Cu₂Ni₃Ac in P6/mmm, No. 191
functional: r2SCAN meta-GGA
states at Fermi level with spin-orbit coupling: 0.56 per eV per atom

Sn₅SbTe₄ in I4/m, No. 87
functional: r²SCAN+rVV10
states at Fermi level with spin-orbit coupling: 0.37 per eV per atom

WNi2Rh in Pmmn
functional: r2SCAN meta-GGA
states at Fermi level with spin-orbit coupling: 0.86 per eV per atom
cohesive energy with spin-orbit coupling: 5.60 eV/atom

Pt₂IrMg₇ in P3m1, No. 156
functional: r2SCAN meta-GGA
states at Fermi level with spin-orbit coupling: 0.30 per eV per atom
cohesive energy with spin-orbit coupling: 3.36 eV/atom